{"formula": "Pb₃ZrTiSnO₉", "sg": "Pm, no. 6", "xc": "LAK", "remark": "doubtful", "hole mass (harmonic mean over directions) [m_e]": 0.845}
{"formula": "HfZr2O6", "sg": "C2", "xc": "MS2", "remark": "doubtful", "hole mass (harmonic mean over directions) [m_e]": 2.201}